OFR2 predicts that Ti3VC2Sb2 (space group P3m1) has a density of states within about 0.2 eV of the Fermi level of 0.505 states/eV per atom. DFT (PBEsol) predicts that a substitutional phosphorus impurity at the arsenic site in BaPt2As2 (space group #139) (substitution level 1/10) has a substitution energy of -0.2 eV. PBEsol+DMFT gives a neutral lanthanum monovacancy in BaLaMn2S5 (space group #123) (36-atom host supercell) (remark: not the ground state) a largest lasting moment of a d shell in the paramagnet of 3.834 μB and a largest instantaneous moment of a d shell of 3.973 μB. SCAN+rVV10 gives a neutral fluorine monovacancy in LiSrCrF6 (space group #149) (27-atom host supercell) a net spin moment of the cell of 10 μB and a largest spin moment on one atom of 3.553 μB. r2SCAN+SOC predicts that W6Mo (space group Fmmm) has a volume of 16 Å³ per atom. DFT (PBEsol) predicts that Br substituting for Cl (site 4 of 4) in Li3CuCl4 (space group R3m) (1 in 16) has a substitution energy of 0.4 eV. DFT (r2SCAN) predicts that a (001) slab of thulium (with a thickness of about 8 Å) (remark: doubtful: the cell isn't fully relaxed) has a work function of 2.6 eV. r2SCAN+rVV10 predicts that Sc3CoAl3Sn2 (space group #189) has a volume of 19 Å³ per atom.